{"compound": "TaLiO3", "space_group": "R3c", "system": "LiNbO3 structure, (10-10) biaxial tension, equal in-plane strains, zero out-of-plane normal stress", "method": "RPBE", "remark": "not checked against measurements; in r2SCAN an instability sets in before the peak", "ideal biaxial strength (first peak of the true stress) [GPa]": 7.87, "engineering biaxial strain at the peak stress [%]": 6}
{"compound": "GaAs", "space_group": "F-43m", "system": "isotropic in-plane tensile strain, (111) orientation, out-of-plane lattice spacing optimized", "method": "r2SCAN", "remark": "not checked against measurements", "ideal biaxial strength (first peak of the true stress) [GPa]": 12.9, "engineering biaxial strain at the peak stress [%]": 20, "ratio of the ideal strength to the biaxial modulus": 0.076}
{"compound": "CoSi2", "space_group": "Fm-3m", "system": "fluorite structure, equibiaxial tensile strain in the (110) plane, relaxed along the plane normal", "method": "PBEsol", "remark": "not checked against measurements; in r2SCAN an instability sets in before the peak", "ideal biaxial strength (first peak of the true stress) [GPa]": 18.5, "engineering biaxial strain at the peak stress [%]": 12}
{"compound": "Rh", "space_group": "Fm-3m", "system": "isotropic in-plane tensile strain, (100) orientation, out-of-plane lattice spacing optimized", "method": "r2SCAN", "remark": "not checked against measurements; run without spin, though a magnetic state lies lower at the highest stress; in r2SCAN an instability sets in before the peak", "ideal biaxial strength (first peak of the true stress) [GPa]": 23.5, "engineering biaxial strain at the peak stress [%]": 9.3, "ratio of the ideal strength to the biaxial modulus": 0.049}